{"compound": "Ga2InMoO6", "space_group": "C2/c, monoclinic", "method": "r2SCAN+U", "percent change of axes for 1 percent of volume (a)": 0.45, "percent change of axes for 1 percent of volume (b)": 0.31, "percent change of axes for 1 percent of volume (c)": 0.25}
{"compound": "A15 vanadium-gallium", "method": "r2SCAN", "highest phonon frequency [cm-1]": 283, "mean phonon frequency [cm-1]": 199, "Debye temperature of the mean phonon frequency [K]": 382, "widest phonon gap [cm-1]": 0, "zero point energy [meV/atom]": 37.1, "isochoric specific heat at 298 K [J/(g K)]": 0.414, "experiment": "Debye temperature = 310 K (calorimetric, 0 K value, argon-quenched from 1250 °C)"}